lone rhodium adatom at an A step on Rh(111) whose edge has magnesium in every second site by transition-state theory on PBEsol (remark: the same calculation in r2SCAN+rVV10 missed its lab check on barriers; the adatom is metastable, as it's lower once it enters or rearranges the surface; the added element's arrangement is assumed) → terrace hopping rate per path at 25 °C 1.5e+09 s⁻¹, terrace hopping rate per path at 100 °C 6.6e+09 s⁻¹, terrace hopping rate per path at 250 °C 3.5e+10 s⁻¹, terrace hopping rate per path at 400 °C 8.9e+10 s⁻¹
gaseous Ir(Me-amd)2, name: bis(N,N'-dimethylacetamidinato)iridium by r²SCAN-D4//ωB97X-D3(BJ) (remark: not checked against measurements) → ionization energy without geometry relaxation 5.94 eV
α-quartz SiO2(0001) with 9.7 geminal silanols per nm², etch step (*O)2SiF2 + CHF3(g) → (*O)SiF3 + *OCHF2 (CHF3 breaking the Si-O back bond), 1.44 nm² cell by r²SCAN+rVV10 → final-state length of the newly formed Si–F bond 1.58 angstrom, final-state length of the newly formed O–C bond 1.35 angstrom
single Co atom on suspended single-layer 1T-HfSe2 with one V_Se in the top face, where it lands from above by r²SCAN+rVV10 → net atomic charge of Co from Bader analysis -0.14 e, shortest cobalt–selenium distance 2.54 angstrom, shortest cobalt–hafnium distance 2.68 angstrom
bare Ir(111) surface, C atom (in C14H17Ru; bonded to H and 2 C, and to Ir of the surface; one of 2 alike) of reacted Ru(EtCp)2 (split into C14H17Ru (on Ir) and H (on Ir)), coverage 0.98 per nm² by RPBE ΔSCF on r²SCAN+rVV10 geometries (remark: its lab check passed, but had no case like this; other products may be lower) → C 1s core-level binding energy (CLBE, Fermi-level reference, aligned to one measured peak) 284.13 eV
heavily gallium-doped 3C-SiC (F-43m, doping concentration 1.8×10²¹ cm⁻³, 3.7% Si-site substitution), periodic array of neutral dopants, at the undoped r2SCAN lattice, no spin-orbit coupling by TASK on r²SCAN geometries (remark: not checked against measurements) → change in energy with doping of the lowest level arising from valence band edge splitting -0.431 eV, Bloch spectral weight of the lowest level of the split VBM 20 %, doping-induced shift of the second-lowest VBM-derived level 0.208 eV, spectral weight of the second-lowest VBM-derived level 78 %
gas-phase dissociative ionization e⁻ + InMe2(NC4H8) → InMe(NC4H8) + CH3⁺ + 2 e⁻, ligand: pyrrolidino by ωB97M-V//ωB97X-D3(BJ) (remark: not checked against measurements) → thermochemical reaction threshold ΔE(0 K) 12.52 eV
gas-phase reaction WCl4 + NH3 → WCl3(NH2) + HCl by r²SCAN-D4//PBE0-D3(BJ) (remark: not checked against measurements) → enthalpy of reaction at 298 K 47.8 kJ mol⁻¹
Cu diffusion in bulk hcp Ru by r²SCAN (remark: this method missed its lab check) → activation enthalpy of diffusion, including any defect formation enthalpy 4.74 eV
pristine Mo(110), reaction tBuCOOH → C5H9O* + O* + H* (in which further bonds part too; tBuCOOH = pivalic acid), 1.12 nm² cell by rev-vdW-DF2//r²SCAN+rVV10 (remark: r2SCAN+rVV10 missed its lab check on barriers) → ETS − EIS, with the adsorbed state as initial state (IS) 0.45 eV, apparent activation energy relative to the separated reactants -1.42 eV
the reaction TaH3(cyclo[CCHCHCHCH])(Cp)* → TaH3(Cp)* + cyclo[CCHCHCHCH]* on Si-terminated TaSi2(10-12) by harmonic transition-state theory on r²SCAN+rVV10//rev-vdW-DF2 (remark: the same calculation in rev-vdW-DF2 missed its lab check on barriers; the barrier may be too low, as DFT didn't follow the whole path) → log₁₀ of the forward rate constant kf (s⁻¹) at 200 °C 6.8, log₁₀ of the forward rate constant kf (s⁻¹) at 300 °C 7.9, log₁₀ of the forward rate constant kf (s⁻¹) at 400 °C 8.7
gaseous PtO⁺, cation of: platinum monoxide by ωB97M-V//ωB97X-D3(BJ) → multiplicity of the electronic ground state 4